Simulation summary

compound	case	theory	remark	Mo 3d5/2 binding energy (referenced to the Fermi level, calibrated to one measured line) [eV]	binding energy offset of the molybdenum 3d5/2 photoemission peak from the substrate's own peak [eV]
bare Mo(110) surface	surface Mo atom (bonded to 10 Mo, and to 2 C of the adsorbate; level with the adsorbate-free surface's top heavy atom; one of 2 alike) beside intact adsorbed pyrrole, coverage 0.89 per nm²	RPBE ΔSCF on r2SCAN+rVV10 geometries	its lab check passed, but had no case like this	227.56	-0.34